| Formula | Space group | Case | Theory | Remark | Surface energy γ [J/m^2] |
|---|---|---|---|---|---|
| Co$_6$Al$_{19}$(0 1 0) surface | C2/m | non-spin-polarized | r2SCAN | - | 1.40 |
| Au$_4$O$_5$Te(1 0 1) surface | I$\bar{4}$m2 | - | r2SCAN | - | 0.53 |
| NiGaAl(1 1 0) surface | F$\bar{4}$3m | non-spin-polarized | r2SCAN | - | 1.51 |
| InGe$_2$As(1 0 0) surface | I$\bar{4}$2d | - | r2SCAN | - | 0.67 |
| Mg$_{30}$CoAlO$_{32}$(0 0 1) surface | P4/mmm | - | r2SCAN+U | may be polar | 1.15 |
| MgHg$_7$Te$_8$(1 1 8) surface | P$\bar{4}$m2 | - | r2SCAN+rVV10 | - | 0.29 |
| RbAu | Pm-3m | (321) surface | r2SCAN | - | 0.21 |
| Pr5As2O10Cl | C2/m | (001) surface | r2SCAN+rVV10 | - | 0.49 |
| Tl2Re3Cl18 | P1 | (-111) surface | r2SCAN+rVV10 | may be polar | 0.15 |
| La2Be2GeSi | Imm2 | (112) surface | r2SCAN | - | 1.10 |
| Cs$_4$CI$_3$(10$\bar{1}$0) surface | R$\bar{3}$m | - | r2SCAN | - | 0.14 |
| Ca$_2$NiSi$_3$(0 1 2) surface | Fmmm | non-spin-polarized | r2SCAN | - | 1.10 |